First-principles data

compound; space group; system; method; remark; electron affinity [eV]
RbLiO; Pnma; (010) surface, 8.7 Å film; DFT-LDA; -; 1.6
ZnCd2S3; P6_3mc; (10-10) surface, 6.9 Å thick film; r²SCAN; -; 4.0
Tl2SrO2; R-3m; sheet, 1-layer; HISS; -; 2.6
SnGe3; R3m; (11-20) surface, H-terminated 8.3 Å slab; optB86b-vdW; -; 3.8
Sb2STe2; Pm; sheet, 2 layers; HSE06+D3; doubtful; 4.7
nickel metasilicate (NiSiO3); C2/c; (001) surface, 9.7 Å thick film; optB88-vdW; doubtful: the cells may differ in a second way, such as a distortion that only some of them made, so their differences needn't come from the stated change; 5.9
ZnBeSe2; -; (010) film, ~8 Å slab cut parallel to {110} of the cubic parent structure, with Te occupying the outermost Se sites; HSE12s; -; 3.1
BeSiSb2; I-42d; (110) surface, 8.2 Å thick film; TASK; -; 4.5
BiAuO2; P2_1/m; (110) surface, 9.2 Å thick film; r²SCAN+D3(BJ); -; 4.2
Te2As2Se; R-3m; sheet, 1-layer; PBEsol+D3(BJ); -; 4.1
Hg4CdSeTe4; Imm2; (010) surface, 9.1 Å thick film; GGA-PBEsol; -; 4.4
La2Sr2O5; Cmce; (001) surface, 13.6 Å thick film; r²SCAN; -; 1.0
HfLa2CaO6; P2_1/c; (010) surface, 6.0 Å thick film; GGA-PBEsol; -; 2.0
HgCdMgS3; -; (010) film, ~8 Å thick ({100} of the parent tetragonal lattice), outermost S replaced by Se; r²SCAN; -; 4.2
GaRhSe3; P2_1/m; sheet, 1-layer; sX-LDA; -; 4.7
BeRbCl3; Cmc2_1; (010) surface, 13.7 Å thick film; HSE; -; 1.3